PET-MAD-S 1.6 (machine-learned potential) predicts that ordered SnS1.5Se0.5 [Ima2] (-1% equibiaxial strain in (001)) has a cell volume per atom of 24 Å³/atom.

DFT (PBEsol) gives CaInSiH [P3m1] a cell volume per atom of 19 Å³/atom.

PET-OMat-S (machine-learned potential) gives LaSi2Sb [P4/mmm] a cell volume per atom of 23 Å³/atom.

DFT (PBEsol) predicts that InAl2NAs2 [Imm2] (-0.75% equibiaxial strain in (100)) has a cell volume per atom of 19 Å³/atom.

MACE-MPA-0 (machine-learned potential) predicts that Os3Al [Fm-3m] has a cell volume per atom of 14 Å³/atom.

DFT (r2SCAN) predicts that Tl3NbS4 [I-43m] has a cell volume per atom of 29 Å³/atom.

DFT (PBEsol) gives B3N2P [Imm2] (-1% equibiaxial strain in (100)) a cell volume per atom of 8 Å³/atom.

MACE-MPA-0 (machine-learned potential) predicts that Sc2TiGeC [P4/mmm] has a cell volume per atom of 17 Å³/atom.

hybrid DFT (HSE06) gives BaAgO2 [P4/mmm] a cell volume per atom of 17 Å³/atom.

WC gives 2H-YCuO2 [P63/mmc] (+0.8% biaxial strain in the (10-10) plane) a cell volume per atom of 15 Å³/atom.

Stillinger-Weber (force field) predicts that ordered ZnS0.75Te0.25 [P-4m2] has a cell volume per atom of 22 Å³/atom.

DFT (r2SCAN) predicts that VNi2Si2 [I4/mmm] has a cell volume per atom of 12 Å³/atom.

DFT (r2SCAN) predicts that PbSi3CGe3 [Pmm2] has a cell volume per atom of 20 Å³/atom.

DFT (LDA) predicts that Sn2AsTe [R-3m] has a cell volume per atom of 26 Å³/atom.

DFT (r2SCAN) predicts that Zn2Ge [Fm-3m] has a cell volume per atom of 18 Å³/atom.

r²SCAN+D3(BJ) gives BaMgB2O5 [C2] a cell volume per atom of 13 Å³/atom.